DFT results

formula; case; functional; remark; result
Ru(cymene) adsorbed on Ru(0001); cymene: p-cymene; rev-vdW-DF2; this method missed its lab check; formation energy (against Ru(s), CH4(g) and H2(g)) 7.50 eV
Rh(hfac) adsorbed on Rh(211); hfac: hexafluoroacetylacetonate; rev-vdW-DF2; this method missed its lab check; formation energy (against Rh(s), H2O(g), CH4(g), HF(g) and H2(g)) 8.38 eV
an interstitial O2 molecule in amorphous In-Zn oxide (In:Zn = 1:1); at a site beside a void where it rests at charge 0 as a triplet O2 molecule, with O bonded to no metal, and O bonded to no metal, Fermi level at the conduction band minimum, against O2 gas; r2SCAN; "a learned potential made the glass; not checked against measurements, and a related check on crystals missed; without dispersion; one site in one model"; "formation energy (charge 0) 0.47 eV; formation energy (charge -1) 0.21 eV"
Ni(CH3CH(CH2)CH3)Cl adsorbed on Al/Ni-terminated NiAl(110); -; optB88-vdW//rev-vdW-DF2; the same calculation in rev-vdW-DF2 missed its lab check; formation energy (against Ni(s), CH4(g), HCl(g) and H2(g)) 1.46 eV